Simulation summary

As measured, TlMnCl3 (phase not stated) has an ordered moment of 4.7 μB (for Mn, 4.2 K, neutron diffraction). TlMnCl3 in Pnma was studied in HSE06 hybrid DFT, where its largest magnitude of the magnetisation integrated over one Mn-centred atomic sphere equals 4.45 Bohr magnetons.

Ti3O13P3 in P21/m was studied in HSE06 hybrid DFT, where its largest magnitude of the magnetisation integrated over one Ti-centred atomic sphere equals 0.69 Bohr magnetons.

Within HSE06 hybrid DFT, FeBiO4 in Cmmm is found to have a largest magnitude of the magnetisation integrated over one Fe-centred atomic sphere of 4.05 Bohr magnetons.

copper(II) tantalate in Imm2 was studied in HSE06 hybrid DFT, where its largest magnitude of the magnetisation integrated over one Cu-centred atomic sphere equals 0.75 Bohr magnetons.